Calculated properties

Zn5SSe2Te2 in I4mm was studied in LDA+SOC, where its calculated band gap equals 0.00 eV.
epsilon-iron monosilicide was studied in HSE06, where its calculated band gap equals 1.47 eV. In experiments on it, the band gap is 0.04 eV (approximate, correlated semiconductor, low-temperature gap).
Zn₂Pt₂CuLa in Cccm was studied in rev-vdW-DF2, where its calculated band gap equals 0.00 eV.
ReRh3 in P63/mmc was studied in MVS, where its calculated band gap equals 0.00 eV.
V5Ga in P2/m was studied in r²SCAN+D3(BJ), where its calculated band gap equals 0.00 eV.
Within HSE06, Li₅PS in P4/mmm is found to have a calculated band gap of 2.12 eV.
Zr₂SiSb₃ in P-4m2 was studied in HISS+SOC, where its calculated band gap equals 0.00 eV.
Ti2Pb in Cmcm was studied in LAK, where its calculated band gap equals 0.00 eV.
CdMoN2 in P63/mmc was studied in AM05, where its calculated band gap equals 0.00 eV.
Within HSE06, germanium carbide in P-6m2 is found to have a calculated band gap of 1.25 eV.
Ga₂Ba₃O₆ in I4/mmm was studied in GW (G0W0 from r²SCAN), where its calculated band gap equals 2.35 eV.
Sn₂TiHfC₄ in P3m1 was studied in HSE12s, where its calculated band gap equals 1.78 eV.
W2MoB2 in P4/mbm was studied in HSE06, where its calculated band gap equals 0.00 eV.
gamma-CuTi (+3% (110) biaxial strain, out-of-plane dimension fixed) was studied in r2SCAN, where its calculated band gap equals 0.00 eV.
Within r2SCAN, Sn5Ge2Si3 in R3m (at 1 GPa) is found to have a calculated band gap of 0.00 eV.
Within PBEsol, ZnMg₂PbSe₄ in Pm (constrained to the PbCd₂ZnSe₄ lattice) is found to have a calculated band gap of 0.82 eV.
Within HSE06+D3, SrSeS in Cmcm is found to have a calculated band gap of 1.65 eV.
Within PBEsol, CoNi5 in Cmmm (on the lattice of CoCu5) is found to have a calculated band gap of 0.00 eV.
Within PBE0, rhombohedral silver fulminate (AgNCO) (under an applied pressure of 4 GPa) is found to have a calculated band gap of 5.13 eV.
Within vdW-DF, 3R-copper aluminum oxide (under biaxial strain of +1.5% in the (10-10) plane) is found to have a calculated band gap of 1.89 eV.
Within HSE06+D3, TaOI₂ in C2/m is found to have a calculated band gap of 1.72 eV.
ZrRuCoAl in F-43m was studied in PBEsol+SOC, where its calculated band gap equals 0.00 eV.
Cu₄Mo in I4/m (constrained to the MoNi₄ lattice) was studied in LDA, where its calculated band gap equals 0.00 eV.
Zr₂HfBC in C2/c was studied in r²SCAN+SOC, where its calculated band gap equals 0.00 eV.
Pd₃Ge in Pm-3m was studied in revTPSS, where its calculated band gap equals 0.00 eV.
Within LDA, Al₅In in Pmmm (constrained to the AgAl₅ lattice) is found to have a calculated band gap of 0.00 eV.
ZnAgPd₂ in Fm-3m was studied in HSE06, where its calculated band gap equals 0.00 eV.
Within WC, GaLu₃SiGe₃O₁₄ in C2/m is found to have a calculated band gap of 2.02 eV.
Zr2Pt2S2Te3Se3 in Cm was studied in HISS, where its calculated band gap equals 0.00 eV.
MoSnS₄ in Amm2 was studied in TASK, where its calculated band gap equals 0.00 eV.
Within r2SCAN, Ca₄N₂ClI in P-6m2 (uniaxial strain ∥ [11-20]: -3%) is found to have a calculated band gap of 2.59 eV.
Al₃Ga₂As₃Sb₂ in Imm2 (under biaxial strain of +1.5% in the (001) plane) was studied in DSH, where its calculated band gap equals 1.47 eV.